{"formula": "wollastonite (CaSiO3)", "sg": "P-1", "case": "Si vacancy, site 2i at 0.23 0.55 0.32, in the growth that favours it most", "xc": "r2SCAN with HSE06 band edges", "remark": "further charges may be stable", "formation energy (EF = Eg/2) [eV]": 4.88}
{"formula": "painite (CaAl9ZrO15(BO3))", "case": "neutral B vacancy (V(B)), μ_B at the B-rich limit", "xc": "r2SCAN meta-GGA", "formation energy [eV]": 10.12}